Computed values

TPSS run on Pt5Mg (P4/mmm) finished: N(E) within ~0.2 eV of EF = 1.208 states/eV per atom
LDA run on La6In2NO (Fm-3m) (remark: doubtful) finished: N(E) within ~0.2 eV of EF = 0.530 states/eV per atom
LDA run on Sc4B2SbTe (P-6m2), in the Sc4C2SbTe lattice finished: N(E) within ~0.2 eV of EF = 0.758 states/eV per atom
LDA+SOC run on VAl2 (P6/mmm) finished: N(E) within ~0.2 eV of EF = 1.006 states/eV per atom
AM05 run on BaCdGa3 (I-4m2) finished: N(E) within ~0.2 eV of EF = 0.337 states/eV per atom
HSE06 run on V4NbC4 (I4/m) finished: N(E) within ~0.2 eV of EF = 0.475 states/eV per atom
r2SCAN run on SrMgAl2 (R3m) finished: N(E) within ~0.2 eV of EF = 0.596 states/eV per atom, average vF = 4.887 10⁵ m/s, orientationally averaged unscreened plasma frequency = 4.088 eV, unscreened plasma energy in the basal plane = 3.989 eV, ρ0λ averaged over transport directions = 16.19 10⁻¹⁶ Ω m², ρλ figure of merit for basal-plane transport = 16.81 10⁻¹⁶ Ω m²
optB88-vdW run on Ca2Pt3Sn (R-3m) finished: N(E) within ~0.2 eV of EF = 0.472 states/eV per atom
MS1 run on Sn3C5 (P-43m) finished: N(E) within ~0.2 eV of EF = 0.203 states/eV per atom
LAK run on AuSn (Pm-3m) finished: N(E) within ~0.2 eV of EF = 0.412 states/eV per atom, average vF = 13.05 10⁵ m/s
vdW-DF-cx run on TaP (Pnma) finished: N(E) within ~0.2 eV of EF = 0.333 states/eV per atom
TM run on TiHf2CN2 (I4mm) finished: N(E) within ~0.2 eV of EF = 0.314 states/eV per atom
rSCAN run on Ti2Rh (Fd-3m) finished: N(E) within ~0.2 eV of EF = 1.735 states/eV per atom
LDA (VWN) run on Nd2AuZnSi2 (P-6m2), under 2 GPa finished: N(E) within ~0.2 eV of EF = 4.117 states/eV per atom, spin polarization near the Fermi level = 94.10 %, maximum atom-resolved spin moment = 3.286 μB
HSE12s run on WRuAg2 (I-4m2) finished: N(E) within ~0.2 eV of EF = 0.431 states/eV per atom, average vF = 3.293 10⁵ m/s
LDA (VWN) run on NiCu2Si (I4/mmm) finished: N(E) within ~0.2 eV of EF = 0.356 states/eV per atom, average vF = 6.473 10⁵ m/s
r2SCAN run on DyFe2O6 (P-31m) finished: N(E) within ~0.2 eV of EF = 0.364 states/eV per atom, maximum atom-resolved spin moment = 4.817 μB
HSEsol+SOC run on Hf3In (Pm-3n), under 6 GPa finished: N(E) within ~0.2 eV of EF = 0.654 states/eV per atom
WC run on Ga2Se2Te (Immm) (remark: doubtful) finished: N(E) within ~0.2 eV of EF = 0.430 states/eV per atom
LDA run on Zr2P2O (C2/m), -1% biaxial strain parallel to (100) (remark: doubtful: the result may owe much to the strain of another method's geometry) finished: N(E) within ~0.2 eV of EF = 0.180 states/eV per atom
r2SCAN+rVV10 run on Fe7Ga (I4/mmm), -1.5% biaxial strain parallel to (110) finished: N(E) within ~0.2 eV of EF = 0.470 states/eV per atom, spin polarization near the Fermi level = -34.31 %, maximum atom-resolved spin moment = 2.689 μB, elastic strain energy = 1.900 meV atom⁻¹, average in-plane normal stress (+ tensile, − compressive) = -2.155 GPa
LDA run on CrB4 (Immm), +1.6% biaxial strain parallel to (001) finished: N(E) within ~0.2 eV of EF = 0.136 states/eV per atom
r2SCAN run on YNi2In (R-3m) finished: N(E) within ~0.2 eV of EF = 0.595 states/eV per atom, average vF = 5.120 10⁵ m/s, orientationally averaged unscreened plasma frequency = 5.469 eV, unscreened plasma energy in the basal plane = 6.062 eV, Drude plasma frequency for light polarized along c = 4.028 eV, ρ0λ averaged over transport directions = 10.02 10⁻¹⁶ Ω m²
HSE06 run on LaCuAlSi2 (I4mm), in the LaPtAlSi2 lattice finished: N(E) within ~0.2 eV of EF = 0.211 states/eV per atom